Formula	Space group	Theory	Calculated energy gap [eV]
Sc6GeS5	C2/m	DFT-r2SCAN	0.00
cubic Ni2Rh3Pt3	#229	DFT-r2SCAN	0.00
monoclinic Na4CaWN4	#8	DFT-r2SCAN	1.61
Na2S2O7	C2/c	DFT-r2SCAN	6.23